Simulation summary

cobalt monosilicide (CoSi) (P213), titanium substitutional on cobalt by PBEsol (remark: not checked against measurements; it's magnetic in only some functionals) → E_f − E_f,min for Ti sites, Co-rich limit bounded by zero native defect formation energy 3.66 eV, E_f − E_f,min for Ti sites, Si-rich limit bounded by zero native defect formation energy 0.00 eV, formation energy relative to the most stable Ti site, at the midpoint of the chemical potential range 1.62 eV
zirconium disilicide (ZrSi2) (Cmcm), titanium substitutional on zirconium by RPBE (remark: not checked against measurements) → E_f − E_f,min for Ti sites, Zr-rich limit bounded by zero native defect formation energy 0.39 eV, E_f − E_f,min for Ti sites, Si-rich limit bounded by zero native defect formation energy 0.00 eV, formation energy relative to the most stable Ti site, at the midpoint of the chemical potential range 0.00 eV
nickel monoaluminide (NiAl) (Pm-3m), titanium substitutional on aluminum by r2SCAN (remark: not checked against measurements) → E_f − E_f,min for Ti sites, Ni-rich limit bounded by zero native defect formation energy 0.00 eV, E_f − E_f,min for Ti sites, Al-rich limit bounded by zero native defect formation energy 0.00 eV, formation energy relative to the most stable Ti site, at the midpoint of the chemical potential range 0.00 eV
vanadium disilicide (VSi2) (P6222), titanium substitutional on silicon by RPBE (remark: not checked against measurements) → E_f − E_f,min for Ti sites, V-rich limit bounded by zero native defect formation energy 0.00 eV, E_f − E_f,min for Ti sites, Si-rich limit bounded by zero native defect formation energy 4.74 eV, formation energy relative to the most stable Ti site, at the midpoint of the chemical potential range 2.31 eV
CuAl (C2/m), titanium substitutional on copper, Cu 2a site, β = 125° by RPBE (remark: not checked against measurements) → E_f − E_f,min for Ti sites, Cu-rich limit bounded by zero native defect formation energy 0.73 eV, E_f − E_f,min for Ti sites, Al-rich limit bounded by zero native defect formation energy 0.46 eV, formation energy relative to the most stable Ti site, at the midpoint of the chemical potential range 0.46 eV
dinickel silicide (Ni2Si) (Pnma), titanium substitutional on nickel, Ni site, Wyckoff 4c, nearest neighbor Si, d_NN = 2.32 Å by RPBE (remark: not checked against measurements) → E_f − E_f,min for Ti sites, Ni-rich limit bounded by zero native defect formation energy 1.17 eV, E_f − E_f,min for Ti sites, Si-rich limit bounded by zero native defect formation energy 0.00 eV, formation energy relative to the most stable Ti site, at the midpoint of the chemical potential range 0.00 eV
nickel disilicide (NiSi2) (Fm-3m), titanium substitutional on nickel by RPBE (remark: not checked against measurements; the real crystal may never be dilute in its defects) → E_f − E_f,min for Ti sites, Ni-rich limit bounded by zero native defect formation energy 1.57 eV, E_f − E_f,min for Ti sites, Si-rich limit bounded by zero native defect formation energy 0.17 eV, formation energy relative to the most stable Ti site, at the midpoint of the chemical potential range 0.82 eV